Computed values

We ran GW (G0W0@r2SCAN) on Ba2GeP2 (space group P21/c) (start: r²SCAN) and found that its calculated band gap is 1.09 eV.

When ZnNiAl4O8 (space group F-43m, no. 216) is calculated with r2SCAN+U, the V/N is 9.4 Å3/atom.